{"formula": "Rb2TmYSe4", "sg": "P2/m", "xc": "r²SCAN+rVV10", "distance to the next valence band [eV]": 0.00}
{"formula": "orthorhombic Hg1 K1 O1 Rb1", "sg": "Imm2, orthorhombic", "xc": "r²SCAN+rVV10", "distance to the next valence band [eV]": 0.80}
{"formula": "K5BrO6", "sg": "C2/m", "xc": "DFT (r2SCAN)", "distance to the next valence band [eV]": 0.00}
{"formula": "tetragonal Au1 In5 Te8", "sg": "P-42m, tetragonal", "xc": "r²SCAN+rVV10", "distance to the next valence band [eV]": 0.00}
{"formula": "Al2(HPO3)3", "sg": "P63/m", "xc": "DFT (r2SCAN)", "distance to the next valence band [eV]": 0.00}
{"formula": "tetragonal Br3 Cs2 F2 Rb3", "sg": "I4/mmm, tetragonal", "xc": "r²SCAN+rVV10", "distance to the next valence band [eV]": 0.00}
{"formula": "monoclinic In3 La1 Te6 Y2", "sg": "C2/m, monoclinic", "xc": "r²SCAN+rVV10", "distance to the next valence band [eV]": 1.60}
{"formula": "MgPd3O6", "sg": "Cmmm", "xc": "DFT (r2SCAN)", "distance to the next valence band [eV]": 0.97}
{"formula": "orthorhombic O6 Pb1 Sr1 Ti2", "sg": "Amm2, orthorhombic", "xc": "DFT (r2SCAN)", "distance to the next valence band [eV]": 1.08}
{"formula": "rhombohedral Bi2 O24 P6 Ti3", "sg": "R3, rhombohedral", "xc": "DFT (r2SCAN)", "distance to the next valence band [eV]": 0.02}
{"formula": "rhombohedral Mg3 Mo1 O6", "sg": "R-3, rhombohedral", "xc": "DFT (r2SCAN)", "distance to the next valence band [eV]": 0.12}
{"formula": "trigonal Be1 Cl6 Sb1 Tl1", "sg": "P3, trigonal", "xc": "r²SCAN+rVV10", "distance to the next valence band [eV]": 0.12}
{"formula": "orthorhombic Cs1 Pr1 Te3 Zn1", "sg": "Cmcm, orthorhombic", "xc": "r²SCAN+rVV10", "distance to the next valence band [eV]": 0.02}
{"formula": "triclinic C7H8N2O4", "sg": "P-1, triclinic", "xc": "r²SCAN+rVV10", "distance to the next valence band [eV]": 0.14}
{"formula": "monoclinic F8 Sr1 Tl2", "sg": "C2/m, monoclinic", "xc": "DFT (r2SCAN)", "distance to the next valence band [eV]": 0.02}
{"formula": "SrNd2Al2O7", "sg": "I4/mmm", "xc": "DFT (r2SCAN)", "distance to the next valence band [eV]": 0.00}
{"formula": "tetragonal Ge1 K1", "sg": "I41/acd, tetragonal", "xc": "DFT (r2SCAN)", "distance to the next valence band [eV]": 0.18}
{"formula": "hexagonal Cu1 Ge1 La3 Se7", "sg": "P63, hexagonal", "xc": "r²SCAN+rVV10", "distance to the next valence band [eV]": 0.00}
{"formula": "hexagonal H1 S1 Sc1", "sg": "P-6m2, hexagonal", "xc": "DFT (r2SCAN)", "distance to the next valence band [eV]": 1.68}
{"formula": "rhombohedral Bi1 Na4 S8 Sc3", "sg": "R-3m, rhombohedral", "xc": "DFT (r2SCAN)", "distance to the next valence band [eV]": 0.63}
{"formula": "monoclinic Ge1 Rb2 S3", "sg": "C2/m, monoclinic", "xc": "r²SCAN+rVV10", "distance to the next valence band [eV]": 0.00}
{"formula": "tetragonal Ge1 Mg3 Te4", "sg": "I-42m, tetragonal", "xc": "r²SCAN+rVV10", "distance to the next valence band [eV]": 1.63}
{"formula": "trigonal ordered K0.5Na2.5Bi", "sg": "P3m1, trigonal", "xc": "r²SCAN+rVV10", "distance to the next valence band [eV]": 0.00}
{"formula": "LiYO2", "sg": "Pnma", "xc": "DFT (r2SCAN)", "distance to the next valence band [eV]": 0.00}
{"formula": "CsRbTlBr3", "sg": "P21/m", "xc": "r²SCAN+rVV10", "distance to the next valence band [eV]": 0.02}
{"formula": "monoclinic Ba1 Br5 Cu1", "sg": "C2/c, monoclinic", "xc": "r²SCAN+rVV10", "distance to the next valence band [eV]": 0.20}
{"formula": "monoclinic Ag1 C2 O2", "sg": "P21/c, monoclinic", "xc": "r²SCAN+rVV10", "distance to the next valence band [eV]": 0.13}
{"formula": "tetragonal Cs2 O4 U1", "sg": "I4/mmm, tetragonal", "xc": "DFT (r2SCAN)", "distance to the next valence band [eV]": 0.29}
{"formula": "triclinic C21H16OS", "sg": "P-1, triclinic", "xc": "r²SCAN+rVV10", "distance to the next valence band [eV]": 0.13}
{"formula": "orthorhombic Al1 Mg1 O4 Sc1", "sg": "Imma, orthorhombic", "xc": "DFT (r2SCAN)", "distance to the next valence band [eV]": 0.05}
{"formula": "monoclinic K1 O3 V1", "sg": "P21/m, monoclinic", "xc": "DFT (r2SCAN)", "distance to the next valence band [eV]": 0.11}
{"formula": "Tl2CdGeSe4", "sg": "I-42m", "xc": "r²SCAN+rVV10", "distance to the next valence band [eV]": 0.81}